According to r²SCAN+U, Pb2Mn(BO3)2 in C2/m has a formation energy from the elements of -2.1 eV per atom. According to r²SCAN+rVV10, C12H18BBrN3P in P-1 has a formation energy from the elements of 0.0 eV per atom. According to r2SCAN, monoclinic La<sub>3</sub>Pd<sub>2</sub>Al<sub>4</sub> in C2/m has a formation energy from the elements of -0.6 eV per atom. At the r²SCAN+U level, monoclinic Li<sub>2</sub>Co<sub>3</sub>O<sub>6</sub> in Cc shows a formation energy from the elements of -1.5 eV per atom.